Within HSE06 on r²SCAN+rVV10 geometries, Ca/Zr co-substituted Al0.75Sc0.25N in the layered hexagonal phase, kept flat, with cation-site fractions of 8.33% and 8.33%, respectively (stress-free, Al28Sc12Zr4Ca4N48 SQS supercell, one configuration) (remark: not checked against measurements) is found to have a highest filled level relative to the wurtzite phase's (aligned at the anions) of 0.47 eV and a lowest empty level relative to the wurtzite phase's (aligned at the anions) of -0.26 eV. Within HSE06 on r²SCAN+rVV10 geometries, zinc blende GaN with Li on 8.33% of the cation sites and Ti on 16.7% of the cation sites (stress-free, one quasi-random Ga36Ti8Li4N48 cell) (remark: not checked against measurements) is found to have a highest filled level relative to the wurtzite phase's (aligned at the anions) of 0.40 eV and a lowest empty level relative to the wurtzite phase's (aligned at the anions) of -0.23 eV. Mg/Mo co-substituted AlN in the layered hexagonal phase, kept flat, with cation-site fractions of 37.5% and 12.5%, respectively (stress-free, Al24Mg18Mo6N48 SQS supercell, one configuration) was studied in HSE06 on r²SCAN+rVV10 geometries (remark: not checked against measurements; an electronic state is unsure), where its highest filled level relative to the wurtzite phase's (aligned at the anions) equals -0.24 eV and its lowest empty level relative to the wurtzite phase's (aligned at the anions) equals -0.08 eV. Within HSE06 on r²SCAN+rVV10 geometries, In/La co-substituted AlN in the layered hexagonal phase, kept flat, with cation-site fractions of 8.33% and 8.33%, respectively (stress-free, Al40In4La4N48 SQS supercell, one configuration) (remark: not checked against measurements) is found to have a highest filled level relative to the wurtzite phase's (aligned at the anions) of 0.43 eV and a lowest empty level relative to the wurtzite phase's (aligned at the anions) of 0.15 eV. NaCl-type Al0.75Sc0.25N with silicon substituting for 2.08% of the cations and carbon for 2.08% of the anions (stress-free, Al35Sc12SiCN47 SQS supercell, one configuration) was studied in HSE06 on r²SCAN+rVV10 geometries (remark: not checked against measurements), where its highest filled level relative to the wurtzite phase's (aligned at the anions) equals 0.64 eV and its lowest empty level relative to the wurtzite phase's (aligned at the anions) equals -0.66 eV. Be/Hf co-substituted GaN in the layered hexagonal phase, kept flat, with cation-site fractions of 8.33% and 8.33%, respectively (stress-free, Ga40Be4Hf4N48 SQS supercell, one configuration) was studied in HSE06 on r²SCAN+rVV10 geometries (remark: not checked against measurements), where its highest filled level relative to the wurtzite phase's (aligned at the anions) equals 0.51 eV and its lowest empty level relative to the wurtzite phase's (aligned at the anions) equals -0.05 eV.